First-principles data

CaAgCuSi2(100) slab [I-4m2], 8.2 Å film | DFT (PBEsol) | surface formation energy 1.23 J m⁻²
Y5RhPd4(101) slab [P4/mmm], 10.1 Å film | r2SCAN meta-GGA | surface formation energy 1.45 J m⁻²
MgSc4PtCu2(10-10) slab [R-3m], 6.7 Å film | WC (remark: doubtful: it includes the strain energy of another functional's geometry) | surface formation energy 1.62 J m⁻²
SrPSe3 [P21/c], (100) surface, 11.5 Å film | DFT (PBEsol) | surface formation energy 0.23 J m⁻²
MgSc2Ni(110) slab [P4/mmm], 6.8 Å film | r²SCAN+rVV10 | surface formation energy 1.36 J m⁻²
Ba3In2Bi4(010) slab [C2/m], 9.8 Å film | optB88-vdW (remark: doubtful: it includes the strain energy of another functional's geometry) | surface formation energy 0.58 J m⁻²
Ti2Ru3Ga(10-10) slab [P-3m1], 7.4 Å film | MS-B86bl (remark: doubtful: it includes the strain energy of another functional's geometry) | surface formation energy 2.79 J m⁻²
CoCu3 [C2/m], (010) surface, 3.7 Å film | MEAM (force field) | surface formation energy 1.52 J m⁻²
Mg4ScRh5 [P4/mmm], (110) surface, 8.8 Å film | r²SCAN+SOC (remark: doubtful: it includes the strain energy of another functional's geometry) | surface formation energy 1.73 J m⁻²
RbMo3Se3(0001) slab [P6_3/m], 6.7 Å film | r2SCAN meta-GGA | surface formation energy 0.88 J m⁻²
Ba2CaUO6(010) slab [P2_1/c], 12.2 Å film | r²SCAN+D3(BJ) | surface formation energy 1.33 J m⁻²
Ni6Ge2Si [P-62m], (10-10) surface, 11.1 Å film | DFT (PBEsol) | surface formation energy 1.98 J m⁻²
Hf2NbCN2(110) slab [I4mm], 9.0 Å film | r²SCAN+D3(BJ)-ATM+SOC (remark: doubtful: it includes the strain energy of another functional's geometry) | surface formation energy 1.87 J m⁻²
YHfIr2(110) slab [P4/mmm], 4.5 Å film | DFT (PBEsol) | surface formation energy 1.61 J m⁻²
Ca3FeN3(001) slab [Cmcm], 9.9 Å film | r2SCAN meta-GGA (remark: doubtful: it includes the strain energy of another functional's geometry) | surface formation energy 0.90 J m⁻²
Ga3AlAs4 [P3m1], (11-20) surface, 4.0 Å film | SevenNet-0 (machine-learned potential) | surface formation energy 0.42 J m⁻²